DFT results

ωB97M-V//r²SCAN+rVV10 with a CCSD(T) cluster correction run on H-covered Si(001)-2×1 with unrebonded SB steps, reaction Si3H8(g) + H* → Si2H5* + SiH4(g) (exchange with a surface group; the molecule's Si atom gives one of its own H atoms to the leaving group, and takes the surface's) at a surface Si atom at a step's edge, 4.73 nm² cell (remark: not checked against measurements) finished: activation barrier from the adsorbed state = 1.75 eV, transition state energy with respect to the isolated reactants = 1.26 eV, reverse barrier height with respect to the products in their adsorbed state = 1.79 eV, E_a,overall incl. desorption (largest energy increase from any state to a later one) = 1.75 eV
r²SCAN+rVV10 run on α-cristobalite SiO2(101) slab with 4.9 single Si–OH groups per square nanometer of surface, reaction O-SiH3* + NH2 → O-SiH2* + NH3 (hydrogen abstraction by a radical; following O-H* + SiH3(NiPr2) → O-SiH3* + HNiPr2; the grafted Si is bonded to one O of the surface), 1.63 nm² supercell (remark: not checked against measurements; depends by tenths of an eV on whether the radical is hydrogen-bonded; depends on whether the radical takes a hydrogen bond) finished: E_a (from the adsorbed state) = 0.22 eV, E_TS relative to the separated reactants = -0.26 eV, back-reaction barrier from the surface-bound products = 1.04 eV, overall ΔE‡ including the desorption step (greatest rise from any state to any that follows it) = 0.58 eV
rev-vdW-DF2//r²SCAN+rVV10 run on Si(001)-(2×1):H with one Ge atom immediately below the reaction site, which is itself not part of the H coverage, reaction Si2H6(g) → SiH3* + SiH3* (dissociative adsorption) at the two atoms of one dimer (bare Si and bare Si), 2.36 nm² surface cell (remark: r2SCAN+rVV10 missed its lab check on barriers) finished: activation barrier from the adsorbed state = 0.42 eV, transition state energy with respect to the isolated reactants = 0.00 eV, energy barrier of the reverse step = 2.48 eV, overall reaction barrier, maximum energy rise from any state to a subsequent state = 0.42 eV
RPBE//r²SCAN+rVV10 run on dimer-reconstructed Ge(100)-(2×1) surface with each dimer atom capped by one Cl, etch step Cl2(g) → Cl (held as an anion, near the surface but with no covalent bond to it) + Cl (on the site's own Ge and its neighbour Ge), with the surface's Ge-Ge parted (the first reaction of Cl2 near the Ge-Ge back bond of (*Ge)2(*GeCl)GeCl), 1.28 nm² surface cell (remark: r2SCAN+rVV10 missed its lab check on barriers; another bond may react more easily; the saddle covers only part of the step) finished: intrinsic activation energy (relative to the adsorbed reactant) = 0.84 eV, TS energy relative to separated reactants = 0.97 eV, E_b,rev = 0.21 eV, overall activation energy, taken as the largest climb from any state to a later one = 0.97 eV
ωB97M-V//r²SCAN+rVV10 run on β-Si3N4(0001) with 6.0 NH2 and 6.0 NH per nm², etch step (*N)2(*NH)SiF + H2O(g) + H2O(g) → (*N)2SiF(OH)···*NH2 + H2O(g) (H2O adding across the Si-N back bond (to *NH), with a second H2O as the proton's relay), 1.50 nm² cell (remark: r2SCAN+rVV10 missed its lab check on barriers; a lower path may exist) finished: intrinsic activation energy (relative to the adsorbed reactant) = 1.77 eV, TS energy relative to separated reactants = 0.87 eV, energy barrier of the back reaction from the adsorbed products = 0.60 eV